Simulation summary

tetragonal SrRuRhP2 [I-4m2, #119] | PET-MAD-S 1.6 (machine-learned potential) | arithmetic mean of the Voigt and Reuss shear moduli 35.76 GPa | Hill Young's modulus EH 94.93 GPa | c11 205.3 GPa | c12 68.39 GPa | c13 52.01 GPa | c33 111.9 GPa
orthorhombic InCu3O2 (110) surface [Cmce, #64], thickness t = 6.9 Å | vdW-DF-cx (remark: doubtful: it includes the strain energy of another functional's geometry) | surface formation energy 0.73 J/m²
CsCdAs, (100)-oriented film, with a thickness of about 9 Å, orientation given in the ordered crystal's own axes | SCAN+rVV10 | ionization potential (IP) 2.95 eV
monoclinic Li3LaAt6 [C2, #5], neutral missing Li atom (site 3 of 3), 30-atom supercell | r²SCAN | average outward movement of the atoms coordinating the defect site 0.076 Å | largest displacement magnitude among host-lattice atoms 0.130 Å
monoclinic CaLaAgTe3 (010) surface [P21/m, #11], thickness t = 4.3 Å | TASK | electron affinity (EA) 2.96 eV
trigonal In2GaAs2Sb [P-3m1, #164], Al-for-Ga substitution, 1/4 substitution | PET-OMat-S (machine-learned potential) | substitution energy -0.37 eV
hexagonal Sr2Ag3In6 [P-62m, #189] | AM05 (remark: doubtful: it includes the strain energy of another functional's geometry) | E_form -0.28 eV per atom
monoclinic ordered InP0.4As0.4Sb0.2 (010) surface [Cm, #8], thickness t = 6.5 Å | HSE06 | calculated minimum direct band gap 1.424 eV
trigonal Ba3Rh2BiO9 [P-3m1, #164] | PBEsol+SOC | maximum site-projected spin moment 0.842 μB | largest absolute orbital contribution to an atom's magnetic moment 0.061 μB
BaFe2H6, (10-11)-oriented film, with a thickness of about 9 Å, orientation given in the ordered crystal's own axes | optPBE-vdW | net magnetic moment μ 0.53 μB/atom
MoWRu6Ge8 [R3] | PBEsol | density of states within about 0.4 eV of the Fermi energy 0.606 states/eV per atom | WRu3Ge4–MoRu3Ge4 mixing energy (R3 endmembers as reference) -2.087 meV atom⁻¹
Be2HgZnS4 [Cm], (010) surface, 5.5 Å film | PBEsol | electron affinity (EA) 3.94 eV
trigonal Li2NbF6 (10-10) surface [P-31m, #162], thickness t = 12.8 Å | HSE06 | electron work function 3.09 eV
TaNi2Al [Fm-3m], (110) surface, 8.4 Å film | HSE06 | density of states within about 0.2 eV of the Fermi energy 0.405 states/eV per atom
cubic MnZnFe4O8 [F-43m, #216], Pt-for-Fe substitution, 1/8 substitution | MS0 (remark: doubtful: the average over energy may be far from the value at the Fermi level itself, and can even change the other way) | density of states within about 0.4 eV of the Fermi energy 0.253 states/eV per atom | degree of spin polarisation around EF -39.85 %
trigonal Ta5W2CN6 [P3m1, #156] | r2SCAN+SOC | E_form -0.85 eV per atom